Computed values

compound & space group & case & theory & remark & result \\
\hline
Ti$_3$MoGa$_2$ & Cmmm & - & SevenNet-0 (machine-learned potential) & - & volume 16.0 Å³ per atom \\
Nb2Se9 & C2/c & - & optB88-vdW & - & calculated widest gap near the Fermi level 0.649 eV; calculated gap between filled and empty levels 0.649 eV \\
MnIr$_2$Ni$_6$ & P$\bar{1}$ & (100) face, 8.6 Å thick & LDA & not the ground state & work function 5.20 eV \\
ScZr8 & P6/mmm & (10-10) surface, 22.3 Å film & HSE12 & doubtful: it includes the strain energy of another functional's geometry & surface energy 2.17 J/m² \\
HfZrCS & R3m & (11$\bar{2}$0) face, 10.1 Å thick & mBEEF & - & work function 3.61 eV \\
BaFeO$_6$I & P312 & - & r2SCAN & not the ground state & largest spin moment on one atom 4.054 μB \\
Ba3Pt7Ga2 & C2/m & Au substituting for Pt (6-fold site), 1 in 21 & PBEsol & - & substitution energy 0.18 eV \\
Y2Sc2Ge2N & I4/mmm & - & r2SCAN & - & lattice constant a 4.298 Å; lattice constant c 15.13 Å; density 5.073 g/cm³; mean distance to the nearest neighbour 2.488 Å; shortest distance between two atoms 2.149 Å \\